DFT results

When Bi4SnSiO10 [Cm] is calculated with SCAN, the hole effective mass mh* harmonically averaged over directions is 1.465 m₀.